Computed values

Within B2GP-PLYP-D3(BJ)//ωB97X-D3(BJ), the gas-phase ion-pair formation e⁻ + AlEt → Al⁺ + C2H5⁻ + e⁻ (remark: not checked against measurements) is found to have a thermochemical threshold energy at 0 K of 8.92 eV.